Computed values

## the reactant complex of the gas-phase oxidative addition RhCl(PF3) + NH3 → RhH(NH2)Cl(PF3), triplet
PBE0-D3(BJ)//ωB97X-D3(BJ) results
remark: not checked against measurements
enthalpy at 298 K relative to the separated reactants: -92.7 kJ/mol

## Ta + Bi system (two neutral atoms in free space), lowest-energy state found, zero impact parameter, as a function of c.m. collision energy
scalar-relativistic MP2 results
remark: not checked against measurements; lacks spin-orbit coupling, which matters here
distance of closest approach (at 1 eV): 2.044 Å
distance of closest approach (at 3 eV): 1.971 Å
distance of closest approach (at 10 eV): 1.814 Å
distance of closest approach (at 30 eV): 1.586 Å
distance of closest approach (at 100 eV): 1.297 Å